Computed values

| Formula | Space group | Functional | Formation energy [eV atom⁻¹] |
|---|---|---|---|
| Y2Ga2Ti2N | I4/mmm, #139 | DFT (PBEsol) | 0.0 |